Task: estimate the PBEsol result for orthorhombic La3Si4 (space group Immm).
Answer: ωln 16.8 meV, defect-free London length λL 79 nm, clean-limit coherence length 83 nm, spread of SC gap Δ(k) over the FS 47 % and λ⟨ω²⟩ 294 meV²